Calculated properties

Crystal & Symmetry & Method & Theoretical density [g/cm³] & Decomposition energy ΔE$_d$ (compound minus competing phases) [meV/atom] & Cohesive energy per atom [eV/atom] \\
\hline
K$_4$MnSCl$_4$ & P3m1 & r2SCAN+rVV10 & 2.30 & 47 & 3.55 \\